We ran HSE06//r2SCAN+rVV10 on a single Co adatom on monolayer h-BN (remark: the same calculation in r2SCAN+rVV10 missed its lab check on barriers) and found that its adatom migration barrier for hopping in the most favourable direction is 0.022 eV.

We ran r2SCAN+rVV10 on an antiparallel bilayer of HfS2 on H-MoTe2 with its upper layer shifted 7/12 of the cell's long diagonal from AbA AcB stacking (sites lettered from the bottom, anions in capitals, strained to a common lattice, AbA BaC is at 1/3) (remark: not checked against measurements; rough, as the gap is nearly or fully closed) and found that its energy relative to AbA BaC stacking is 1.10 meV per unit cell, its interlayer separation measured between the facing planes of atoms is 3.344 Å and its electrostatic potential step Δφ across the slab (vacuum above minus below) is -161.9 mV.

When an In atom (bonded to 5 O; 2.57 Å from the defect) at an O vacancy (charge +2; the missing O was bonded to 2 In and 2 Zn; nearest metals Zn at 1.8 Å, Zn at 2.4 Å, In at 2.6 Å, Zn at 2.6 Å and In at 2.7 Å) in a-InZnO (In:Zn = 1:3) is calculated with LAK on r2SCAN geometries (remark: such values missed their lab check, which had only other elements; a learned potential made the glass; the sign means little, as η is near 1), the C_Q(¹¹⁵In) is 121 MHz.

When atomic hydrogen adsorbed on ruthenium (0001) with iodine preadsorbed at 5.9 atoms/nm² (simulation cell of 1.02 nm² in the surface plane) is calculated with RPBE//rev-vdW-DF2 (remark: the same calculation in rev-vdW-DF2 missed its lab check on clean surfaces), the formation energy w.r.t. H₂ gas is -0.19 eV and the change in adsorption energy relative to the clean surface (positive = weaker binding) is 0.28 eV.

When a surface Cu atom (bonded to 9 Cu, and to Al of the adsorbate; level with the adsorbate-free surface's top heavy atom; one of 2 alike) beside intact adsorbed AlMe2Cl on bare Cu(111) (coverage 1.14 per nm²) is calculated with r2SCAN ΔSCF on r2SCAN+rVV10 geometries (remark: its lab check passed, but had no case like this), the binding energy Eb of the copper 2p3/2 level with respect to the Fermi energy after calibration to one experimental line is 932.74 eV, the Cu 2p3/2 binding energy shift relative to the substrate peak is -0.06 eV, the Cu 2p3/2 XPS shift due to initial-state effects, measured from the substrate's own peak is -0.10 eV and the Cu 2p3/2 core-level shift from the substrate line (final-state part only) is 0.04 eV.

When cyclopentadiene adsorbed on Si/Ti-terminated Ti₅Si₃(0001) is calculated with rev-vdW-DF2 (remark: this method missed its lab check on binding energies; the program warned about an electronic state), the Gibbs adsorption energy within the harmonic approximation at 200 °C and 10 Pa is -0.93 eV, the Gibbs adsorption energy within the harmonic approximation at 300 °C and 10 Pa is -0.66 eV and the Gibbs adsorption energy within the harmonic approximation at 400 °C and 10 Pa is -0.38 eV.

When a free-standing HfO₂ slab (parent phase: polar orthorhombic Pca21, orientation: (111), cation layers: 2) (P along c, adsorption of 1 OH⁻ on the P+ surface and 1 H⁺ on the P− surface per 45 Å²) is calculated with HSE06 on r2SCAN+rVV10 geometries (remark: not checked against measurements; sensitive to the arrangement of H), the ΔE_vac (P+ surface minus P− surface) is 0.83 eV and the ionisation potential shift relative to the clean slab (measured from the bulk valence band maximum, averaged over the two faces) is -0.36 eV.

When an O atom (bonded to 3 Al at 1.76 to 2.13 Å; 3.8 Å into the amorphous Al2O3 from the electrode's outer plane) in a stack of amorphous Al2O3 between TiN(001) electrodes with 5.2 more O per nm² is calculated with LAK ΔSCF on r2SCAN geometries (remark: atoms' shifts narrowly missed their lab check; one small model of the interface; the stack has a lower, rebuilt form; the shift's zero is unsure by a few tenths of an eV), the O 1s core-level shift with respect to the mean binding energy in a-Al₂O₃ 3–5.5 Å from the metal is -0.23 eV.